Simulation summary

Task: estimate the MACE-MPA-0 (machine-learned potential) result for Gd₃SnN [Pm3̄m, #221].
Answer: volume 23.0 Å³ per atom

Q: What does DFT-r2SCAN give for Mg₂Ag₃PdAl₄ [P1, #1] (+1.6% uniaxial strain along [100])?
A: The volume is 17.1 Å³ per atom.

Task: estimate the DFT-r2SCAN result for Mg₄ZrAg₅ [P4/mmm, #123].
Answer: density of states within about 0.2 eV of the Fermi level 0.460 states/eV per atom

Task: estimate the PBEsol+DMFT result for Co7Ni2Cu [P3m1] (-3.6% uniaxial strain along [0001]).
Answer: calculated band gap 0.00 eV